diopside (calcium magnesium metasilicate) (C2/c), uniaxial [010] strain of +1.5%, laterally clamped by PBE -> mean nearest-neighbor separation 1.748 angstrom, minimum first-shell distance around Ca 2.348 angstrom, longest center-to-vertex distance in the Ca coordination polyhedron 2.862 angstrom
A-type Pr2O3 (P-3m1), +2% biaxial strain in the (10-10) plane by MACE-MPA-0 (machine-learned potential) -> E_strain 4.260 meV/atom, ⟨σ_∥⟩ (tension positive) 2.050 GPa